According to r²SCAN+rVV10, rutile-type TiO₂ with 2 substitutional Sc on the Ti sublattice and 1 vacancy on the O sublattice per 8-formula-unit cell (lowest arrangement found, (110) film clamped to the lattice of IrO2, space group Imm2) (remark: not checked against measurements; for one orientation of the dopants; the film keeps a shear from its dopants' order) has a strain applied to the film plane via the basal-plane lattice parameter (tension positive) of -3.52 % and a film in-plane strain set through cell parameter c (positive in tension) of 3.47 %.

According to LDA, rutile-type TiO₂ with 2 substitutional La on the Ti sublattice and 1 vacancy on the O sublattice per 8-formula-unit cell (lowest arrangement found, (101) film clamped to the lattice of SnO2, space group P1) (remark: not checked against measurements; the rutile cell is probably only metastable; the rutile cell is partly reconstructed; for one orientation of the dopants; the film keeps a shear from its dopants' order) has a strain applied to the film plane via the basal-plane lattice parameter (tension positive) of -4.77 % and a film in-plane strain set through cell parameter c (positive in tension) of 5.28 %.

At the LDA level, rutile-type TiO₂ with 1 substitutional Mg on the Ti sublattice and 1 vacancy on the O sublattice per 8-formula-unit cell (lowest arrangement found, (101) film clamped to the lattice of SnO2, space group P1) (remark: not checked against measurements; for one orientation of the dopants; the film keeps a shear from its dopants' order) shows a strain applied to the film plane via the basal-plane lattice parameter (tension positive) of 3.50 % and a film in-plane strain set through cell parameter c (positive in tension) of 8.13 %.

At the LDA level, rutile TiO2 with 2 Ga for Ti and 1 O vacancy in 8 formula units (lowest arrangement found, (110) film clamped to the lattice of RuO2, space group P1) (remark: not checked against measurements; for one orientation of the dopants; the film keeps a shear from its dopants' order) shows a strain applied to the film plane via the basal-plane lattice parameter (tension positive) of -2.62 % and a film in-plane strain set through cell parameter c (positive in tension) of 4.46 %.